Computed values

r2SCAN gives tetragonal Ba$_{2}$AgSbO$_{6}$ [I4/m] a volume of 15 Å³/atom.
HSE06 predicts that Sb substituting for Se (next to 4 Ag and 2 Bi) in Ag3BiSe4 [C2/m] (1 in 16) (remark: doubtful: it includes the strain energy of another functional's geometry) has a substitution energy of 0.6 eV.
r2SCAN+SOC predicts that a 2D slab of tantalum carbosulfide has a density of states within about 0.4 eV of the Fermi level of 0.255 states/eV per atom.
r2SCAN+D3(BJ) gives monoclinic Hf$_{2}$TiVTe$_{8}$ [C2/m] a density of 7.197 g/cm³, a mean distance to the nearest neighbour of 2.808 Å, a lattice constant a of 27.17 Å, a lattice constant b of 3.852 Å, a lattice constant c of 6.718 Å and a β of the conventional cell of 104.3 °.
r2SCAN gives a (100) thin film of MgPt$_{2}$In (about 8 Å thick ({110} on the underlying tetragonal axes), with Al for the outermost In) a density of states within about 0.2 eV of the Fermi level of 0.396 states/eV per atom.
r2SCAN gives a tetragonal Ir$_{3}$ZnGa$_{2}$(110) slab [P4/mmm] (8.5 Å film) a surface energy of 1.8 J/m2.
MS-PBEl predicts that orthorhombic ordered Sr$_{0.5}$Ca$_{0.5}$RuO$_{3}$ [Amm2] has a density of states within about 0.4 eV of the Fermi level of 0.606 states/eV per atom.
r2SCAN predicts that a neutral F interstitial in LiCaGaF6 [P312] (27-atom cell, from the pure elements) has a formation energy of 0.8 eV.
r2SCAN predicts that rhombohedral Zn$_{2}$Al$_{3}$MnS$_{8}$ [R-3m] has a density of 3.443 g/cm³, a mean distance to the nearest neighbour of 2.354 Å, a lattice constant a of 7.096 Å, a lattice constant c of 17.36 Å and a mean distance from Al to its 6 nearest neighbours of 2.412 Å.
HSE06+D3 gives a 2D slab of monoclinic ordered HfS$_{1.5}$Se$_{0.5}$ [P2$_{1}$/m] (3 layers) a mean distance to the nearest neighbour of 2.552 Å, a height between the outermost atoms of 15.38 Å and a mean spacing of the layers of 6.173 Å.
r2SCAN gives the (101) surface of Cr2CoB2 [P4/mbm] (5.2 Å film) a density of states within about 0.2 eV of the Fermi level of 0.553 states/eV per atom, a spin polarisation near the Fermi level of 46.99 % and a largest spin moment on one atom of 3.124 μB.
PET-OMat-S (machine-learned potential) gives a hexagonal Hf$_{4}$InC$_{2}$Sb(11-20) slab [P-6m2] (5.0 Å film) a surface energy of 1.9 J/m2.